Computed values

## MnZnTe2 (R3m), neutral Te vacancy (next to 3 Mn and 1 Zn), 28-atom cell, from the pure elements
DFT (LDA) results
remark: not the ground state; doubtful: it includes the strain energy of another functional's geometry
defect formation energy: 3.40 eV

## SrTiO3 (P63/mmc), neutral Sr vacancy (9-fold site), 30-atom cell, from the pure elements
SevenNet-0 (machine-learned potential) results
defect formation energy: 7.90 eV

## In2Al3N5 (R-3m), neutral N vacancy (site 3 of 3), 40-atom cell, from the pure elements
DFT (LDA) results
remark: doubtful: it includes the strain energy of another functional's geometry
defect formation energy: 5.23 eV

## monoclinic YSc2N3 (P2/m, #10), V_N⁰ (site 3 of 4), 24-atom simulation cell, with respect to the elemental phases
SevenNet-l3i5 (machine-learned potential) results
defect formation energy: 3.26 eV

## Ga5AlP2As4 (R3), neutral As vacancy (next to 1 Al and 3 Ga), 24-atom cell, from the pure elements
DFT-PBEsol results
defect formation energy: 3.16 eV

## monoclinic ordered PtS0.75Se0.75Te0.5 (Pm, #6), V_Se⁰ (site 3 of 3), 24-atom simulation cell, with respect to the elemental phases
r2SCAN+rVV10 results
remark: doubtful: it includes the strain energy of another functional's geometry
defect formation energy: 1.56 eV

## monoclinic InGaO3 (Cm, #8), V_In⁰ (4-fold site), 30-atom simulation cell, with respect to the elemental phases
PBE+D3 results
remark: doubtful: it includes the strain energy of another functional's geometry
defect formation energy: 7.11 eV

## TaRuSb (F-43m), neutral Sb vacancy, 24-atom cell, from the pure elements
DFT-PBE results
remark: doubtful: it includes the strain energy of another functional's geometry
defect formation energy: 4.88 eV

## W2Mo2Ge3Si5 (Pm), neutral Mo vacancy (next to 5 Ge and 5 Si), 24-atom cell, from the pure elements
DFT-r2SCAN results
defect formation energy: 3.13 eV

## tetragonal Mg3Cu2As2Te (P4/mmm, #123), V_Cu⁰, 32-atom simulation cell, with respect to the elemental phases
PET-OMat-S (machine-learned potential) results
defect formation energy: -0.21 eV

## In2Ga3N5 (R3m), neutral Li interstitial, 30-atom cell, from the pure elements
DFT-PBEsol results
defect formation energy: 0.36 eV

## CuAu-I ordered In0.5Ga0.5As, Ga_As⁰, 32-atom simulation cell, with respect to the elemental phases
PBE+D3 results
remark: doubtful: it includes the strain energy of another functional's geometry
defect formation energy: 1.76 eV

## Zn5SSe4 (Cm), neutral Se vacancy (site 1 of 4), 30-atom cell, from the pure elements
DFT (LDA) results
remark: doubtful: it includes the strain energy of another functional's geometry
defect formation energy: 4.11 eV

## Ge3Si (P-1), neutral Si-on-Ge antisite (next to 2 Ge and 2 Si), 32-atom cell, Si-rich
rev-vdW-DF2 results
remark: doubtful: it includes the strain energy of another functional's geometry
defect formation energy: 0.00 eV

## Ta3VO10 (Amm2), neutral Ta vacancy (site 3 of 3), 28-atom cell, from the pure elements
LAK results
remark: doubtful: it includes the strain energy of another functional's geometry
defect formation energy: 19.03 eV

## monoclinic ordered In0.25Ga0.25Al0.5N (Pm, #6), Cu_i⁰, 32-atom simulation cell, with respect to the elemental phases
MS2 results
remark: doubtful: it includes the strain energy of another functional's geometry
defect formation energy: 5.01 eV

## WMoS2Se2 (P-6m2), neutral Se vacancy, under -1.5% of biaxial strain in the (0001) plane (on the ordered crystal's own axes), 24-atom cell, from the pure elements
optB88-vdW results
remark: doubtful: it includes the strain energy of another functional's geometry
defect formation energy: 2.06 eV

## PtSeTe (P3m1), neutral Pt-on-Te antisite, 27-atom cell, from the pure elements
optB88-vdW results
remark: doubtful: it includes the strain energy of another functional's geometry
defect formation energy: 0.60 eV

## trigonal TaMoN2 (P3m1, #156), V_Mo⁰ (site 2 of 2), 32-atom simulation cell, with respect to the elemental phases
PET-OMAD-S (machine-learned potential) results
defect formation energy: 0.81 eV

## rhombohedral Hf5Al2C3 (R-3m, #166), V_C⁰ (site 2 of 2), 30-atom simulation cell, with respect to the elemental phases
PET-OMAD-S (machine-learned potential) results
defect formation energy: 3.06 eV

## cubic PbGe (F-43m, #216), V_Ge⁰, supercell size: 32 atoms, chemical potential limit: Ge-rich
PET-MAD-S 1.6 (machine-learned potential) results
defect formation energy: 0.55 eV

## hexagonal Ta2NbN3 (P-62c, #190), N_i⁰, 36-atom simulation cell, with respect to the elemental phases
MACE-MPA-0 (machine-learned potential) results
defect formation energy: 0.16 eV

## AlGa5Se3S3, V_Ga⁰ (next to 1 Al, 2 S and 1 Se) in a sheet, 36-atom simulation cell, with respect to the elemental phases
DFT-PBEsol results
defect formation energy: 2.27 eV

## Cd6SSe5 (R3), neutral S-on-Se antisite (site 2 of 3), 24-atom cell, from the pure elements
r2SCAN+D4 results
remark: doubtful: it includes the strain energy of another functional's geometry
defect formation energy: -0.15 eV